Q: What does r2SCAN give for NaLaO2 (sodium lanthanum oxide) (space group I41/amd, No. 141)?
A: The atomic volume is 16 Å³ per atom.

Task: estimate the rev-vdW-DF2 result for VSn3Se8 (space group P2/m, No. 10).
Answer: atomic volume 25 Å³ per atom

Task: estimate the r2SCAN+rVV10 result for C4H12F4O2Se2Pb2 (space group P-1) (at 4.5 GPa).
Answer: atomic volume 10 Å³ per atom

Task: estimate the MACE-MPA-0 (machine-learned potential) result for TaRuCoGa (space group P4/nmm, No. 129).
Answer: atomic volume 14 Å³ per atom